## PdNa₂H₆ (Fm3̄m), (1 1 1) facet, t_film = 12.5 Å
HSE12s results
computed minimum vertical band gap: 4.273 eV